{"formula": "ligand-exchange pathway from Al(CH3)3 + AlH3 to AlH(CH3)2 + AlH2(CH3) in the gas phase", "xc": "collision theory for hard spheres 5 Å across", "remark": "not checked against measurements; no saddle was found, and the real rate may be far lower; the pair may be trapped as a complex", "log10 of an upper bound on the rate constant in cm³ molecule⁻¹ s⁻¹ (100 °C, high-pressure limit)": -9.3, "log10 of an upper bound on the rate constant in cm³ molecule⁻¹ s⁻¹ (200 °C, high-pressure limit)": -9.3, "log10 of an upper bound on the rate constant in cm³ molecule⁻¹ s⁻¹ (300 °C, high-pressure limit)": -9.2, "log10 of an upper bound on the rate constant in cm³ molecule⁻¹ s⁻¹ (400 °C, high-pressure limit)": -9.2}
{"formula": "(2×1)-reconstructed Ge(100) surface with each dimer atom capped by a single H", "case": "band of the symmetric N-C stretch of CH3 bonded to N (mixed with the rock of CH3 bonded to N; 3 modes per cell) at the reacting site after the step Ge-H* + Hf(NMe2)4 → Ge-Hf(NMe2)3* + HNMe2, 1.3 nm² cell", "xc": "r2SCAN+rVV10", "remark": "not checked against measurements; this method's intensities are noisy on Si and Ge, and weak ones by twofold or more; the product may have lower forms", "infrared intensity (per cell, field normal to the surface) [km/mol]": 13}
{"formula": "Ni adatom on free-standing single-layer 1T-PtSe2 with a V_Pt monovacancy", "case": "where it lands from above, in a periodic sheet of 47 atoms", "xc": "HSE06+rVV10 on r2SCAN+rVV10 geometries", "highest filled level relative to the vacuum (on the atom's side) [eV]": -5.59, "lowest empty level relative to the vacuum (on the atom's side) [eV]": -4.64}
{"formula": "4H-SiC", "case": "manganese interstitial, 4H polytype, charge +1, no free-carrier scattering, 1e20 defects/cm³, averaged over directions", "xc": "r2SCAN + T-matrix and Boltzmann transport", "remark": "this method missed its lab check on dopants that give free carriers; the defect's scattering is probably a little low", "lattice thermal conductivity at 300 K (free paths limited by boundaries to 20 nm) [W/(m K)]": 24.3, "lattice thermal conductivity at 300 K (free paths limited by boundaries to 100 nm) [W/(m K)]": 52.6, "lattice thermal conductivity at 300 K (free paths limited by boundaries to 1000 nm) [W/(m K)]": 105}
{"formula": "single Al adatom at an Ge-substituted A-type step of Al(111), with every second edge atom replaced by Ge", "xc": "transition-state theory on PBEsol with r2SCAN+rVV10's prefactor", "remark": "the same calculation in r2SCAN+rVV10 missed its lab check on barriers; the adatom is metastable, as it's lower once it enters or rearranges the surface; the added element's arrangement is assumed; only a scale, as the barrier is under 3 kT", "rate per path of hopping on the terrace (25 °C) [s⁻¹]": 5.3e+11, "rate per path of hopping on the terrace (100 °C) [s⁻¹]": 7.4e+11, "rate per path of hopping on the terrace (250 °C) [s⁻¹]": 1.1e+12, "rate per path of hopping on the terrace (400 °C) [s⁻¹]": 1.4e+12}
{"formula": "the gas-phase reaction PtF2 → PtF + F", "xc": "r2SCAN+rVV10//PBE0-D3(BJ)", "remark": "not checked against measurements; spin-orbit coupling is treated only roughly", "reaction enthalpy at 298 K [kJ/mol]": 484.1}
{"formula": "two CsCl-type RhAl(110) crystals separated by 7 atomic planes of rock-salt TaN(111) with Ta termination", "case": "listed from the bottom up, matched at 8:12:8 surface cells, strained by up to 2.9%, each crystal's close-packed rows turned from the last one's by 7° then 7°", "xc": "RPBE", "remark": "the same calculation in r2SCAN missed its lab check; an idealized interface; a layer is distorted or partly rebuilt", "work of adhesion (between the TaN and the upper RhAl) [J/m²]": 3.09}
{"formula": "reaction Ti(CH3NCH2)(N(CH3)2)* → Ti(N(CH3)2)* + CH3NCH2* on Si-terminated C54-TiSi2(111)", "xc": "harmonic transition-state theory on r2SCAN+rVV10//rev-vdW-DF2", "remark": "the same calculation in rev-vdW-DF2 missed its lab check on barriers", "log10 of the forward rate constant in s⁻¹ (200 °C)": 3.5, "log10 of the forward rate constant in s⁻¹ (300 °C)": 5.1, "log10 of the forward rate constant in s⁻¹ (400 °C)": 6.2, "log10 of the backward rate constant in s⁻¹ (300 °C, per site at unit coverages)": 2.0}